| Compound | Space group | System | measured | Functional | Surface energy σ [J/m2] |
|---|---|---|---|---|---|
| body-centered cubic Mo(110) surface | - | - | Mo (Im-3m): mean surface energy 1.96 J/m² (solid-vapor, at the melting point) | r2SCAN meta-GGA | 3.0 |
| cubic H6K2Sn(211) surface | No. 225 | - | - | r2SCAN meta-GGA | 0.1 |
| Ba12CoHf10TaO36 | R3m | (10-17) surface, no spin | - | r²SCAN+rVV10 | 1.4 |
| tetragonal AlGeO6SiTl(001) surface | No. 88 | - | - | r2SCAN meta-GGA | 1.1 |
| orthorhombic Fe3Pt(101) surface | No. 71 | - | - | r2SCAN meta-GGA | 2.2 |
| tetragonal Be7N6Si(100) surface | No. 115 | - | - | r2SCAN meta-GGA | 2.1 |
| BeIn4Se7 | C2 | (102) surface | - | r2SCAN meta-GGA | 0.4 |
| PKU-5 (Al4B6O15) | - | (02-21) surface | - | r2SCAN meta-GGA | 1.2 |
| cubic Co4Zn9(110) surface | No. 217 | - | - | r2SCAN meta-GGA | 1.3 |
| tetragonal Pd5SiSn(101) surface | No. 123 | - | - | r2SCAN meta-GGA | 1.5 |
| cubic GePtTe(201) surface | No. 198 | - | - | r²SCAN+rVV10 | 1.2 |
| tetragonal CuK2O7V2(001) surface | No. 113 | - | - | r²SCAN+rVV10 | 0.4 |